[PBEsol] LaPd5 [P6/mmm], on the lattice of LaNi5: density of states within about 0.2 eV of the Fermi level = 0.585 states/eV per atom
[PBEsol] orthorhombic Sn₂Ag₅Hf [Pmm2], -1% biaxial strain in the (100) plane: density of states within about 0.2 eV of the Fermi level = 0.434 states/eV per atom, energy relative to the unstrained cell = 1.870 meV/atom, mean in-plane stress, positive in tension = -1.588 GPa